First-principles data

With r2SCAN, we obtain for P_N at an (a+c)-type threading mixed dislocation in hexagonal AlN (P63mc) (Burgers vector 1/3⟨11-23⟩, line along [0001], glide plane (1-100), lowest core structure found, one defect per 10.0 Å of line) (remark: this method missed its lab check in Si; may not be converged with the cell's size) a binding energy to the dislocation in charge state 0 (positive = attractive) of 2.81 eV and a binding energy to the dislocation in charge state +1 (positive = attractive) of 4.27 eV. Calculations on interstitial Ge at the Lomer edge dislocation in Ge (Fd-3m) (Burgers vector 1/2⟨110⟩, line along ⟨110⟩, glide plane (001), core structure: 5/7 ring, one defect per 16.1 Å of line) with r2SCAN (remark: this method missed its lab check in Si; the clean dislocation would itself be charged; the crystal between the cell's cores is strongly sheared) yield a dislocation binding energy (positive = attractive), EF at 12% of the gap above the VBM, charge 0 at the core and +2 in the bulk of 1.98 eV. With dielectric-dependent r2SCAN hybrid on r2SCAN geometries, we obtain for Ti_Si at the perfect screw dislocation in cubic Si (Fd-3m) (Burgers vector 1/2⟨110⟩, line along ⟨110⟩, core structure: glide set, reconstructed with a double period, one defect per 15.4 Å of line) (remark: the same calculation in r2SCAN missed its lab check) a binding energy to the dislocation in charge state 0 (positive = attractive) of 1.29 eV. With r2SCAN, we obtain for Nb on Si's site at the Si core of the Lomer edge dislocation in SiC (F-43m) (Burgers vector 1/2⟨110⟩, line along ⟨110⟩, glide plane (001), core structure: 5/7 ring, one defect per 12.3 Å of line) (remark: this method missed its lab check in Si; the crystal between the cell's cores is strongly sheared) a dislocation binding energy for a Fermi level 0.34 eV above the valence band maximum, positive if attractive of 1.51 eV and a dislocation binding energy for a Fermi level 1.66 eV above the valence band maximum, positive if attractive of 1.76 eV. With r2SCAN, we obtain for Al_Ga substitutional defect at a 90° Shockley partial with Ga core in cubic AsGa (F-43m) (Burgers vector 1/6⟨112⟩, line along ⟨110⟩, glide plane (111), core structure: glide set, with the double-period reconstruction, one defect per 16.0 Å of line) (remark: this method missed its lab check in Si) a binding energy to the dislocation in charge state 0 (positive = attractive) of 0.03 eV. With dielectric-dependent r2SCAN hybrid on r2SCAN geometries, we obtain for Cu substituting for In at the P core of a 30° Shockley partial in cubic InP (F-43m) (Burgers vector 1/6⟨112⟩, line along ⟨110⟩, glide plane (111), core structure: glide set, with its core atoms paired along the line, one defect per 16.7 Å of line) (remark: the same calculation in r2SCAN missed its lab check in Si; includes the potential of a charged line, which depends on the cell) a dislocation binding energy with the Fermi level at the middle of the band gap, positive if attractive, defect charge -2 in the bulk and -1 at the dislocation core of 0.62 eV. Calculations on the Ga vacancy at the Ga-core 30° Shockley partial in cubic GaP (F-43m) (Burgers vector 1/6⟨112⟩, line along ⟨110⟩, glide plane (111), core structure: glide set, with its core atoms paired along the line, one defect per 15.4 Å of line) with HSE06 on r2SCAN geometries (remark: the same calculation in r2SCAN missed its lab check in Si; includes the potential of a charged line, which depends on the cell) yield a dislocation binding energy for a Fermi level 0.71 eV above the valence band maximum, positive if attractive of 1.73 eV and a dislocation binding energy for a Fermi level 1.96 eV above the valence band maximum, positive if attractive of 0.37 eV. Calculations on P substituting for N at an undissociated basal screw dislocation in hexagonal GaN (P63mc) (Burgers vector 1/3⟨11-20⟩, line along ⟨11-20⟩, core structure: shuffle set, in the middle of a six-membered ring, one defect per 12.7 Å of line) with HSE06 on r2SCAN geometries (remark: the same calculation in r2SCAN missed its lab check in Si) yield a binding energy to the dislocation in charge state 0 (positive = attractive) of 1.11 eV. Calculations on Ge on Nb's site at the 1/2⟨111⟩ screw dislocation in Nb (Im-3m) (Burgers vector 1/2⟨111⟩, line along ⟨111⟩, one defect per 8.5 Å of line) with PBEsol (remark: the same calculation in r2SCAN missed its lab check in other metals) yield a dislocation binding energy Eb (Eb > 0 means attraction) of 0.16 eV. Calculations on S_Zn at the perfect screw dislocation in cubic SZn (F-43m) (Burgers vector 1/2⟨110⟩, line along ⟨110⟩, core structure: shuffle set, in the middle of a six-membered ring, one defect per 15.2 Å of line) with r2SCAN (remark: this method missed its lab check in Si; the core shifts or is rebuilt, so it depends on the defects' spacing) yield a dislocation binding energy for a Fermi level 0.12 eV above the valence band maximum, positive if attractive of 1.85 eV and a dislocation binding energy for a Fermi level 2.52 eV above the valence band maximum, positive if attractive of 3.05 eV. Calculations on boron interstitial at the 90° Shockley partial in cubic C (Fd-3m) (Burgers vector 1/6⟨112⟩, line along ⟨110⟩, glide plane (111), core structure: glide set, with the double-period reconstruction, one defect per 10.1 Å of line) with dielectric-dependent r2SCAN hybrid on r2SCAN geometries (remark: the same calculation in r2SCAN missed its lab check in Si) yield a dislocation binding energy with the Fermi level at the middle of the band gap, positive if attractive, defect charge -1 in the bulk and 0 at the dislocation core of 7.10 eV. Calculations on Sb substituting for Al at the core of the Sb-core 90° Shockley partial of cubic AlSb (F-43m) (Burgers vector 1/6⟨112⟩, line along ⟨110⟩, glide plane (111), core structure: glide set, with the double-period reconstruction, one defect per 17.5 Å of line) with r2SCAN (remark: this method missed its lab check in Si; includes the potential of a charged line, which depends on the cell) yield a dislocation binding energy with the Fermi level at the middle of the band gap, positive if attractive, defect charge +1 in the bulk and -2 at the dislocation core of 1.61 eV, a binding energy to the dislocation in charge state -1 (positive = attractive) of 2.15 eV and a binding energy to the dislocation in charge state -2 (positive = attractive) of 3.12 eV. With r2SCAN, we obtain for B on Al's site at the As core of the 30° Shockley partial in AlAs (F-43m) (Burgers vector 1/6⟨112⟩, line along ⟨110⟩, glide plane (111), core structure: glide set, with its core atoms paired along the line, one defect per 16.1 Å of line) (remark: this method missed its lab check in Si) a dislocation binding energy for a Fermi level 0.69 eV above the valence band maximum, positive if attractive of 0.31 eV and a dislocation binding energy for a Fermi level 1.05 eV above the valence band maximum, positive if attractive of 0.35 eV.